{"formula": "CdInSbTe", "sg": "No. 160", "case": "point defect C_Sb", "xc": "HSE06", "acceptor level (0/1-) above Ev [eV]": 0.03, "acceptor level (0/1-) below Ec [eV]": 0.78}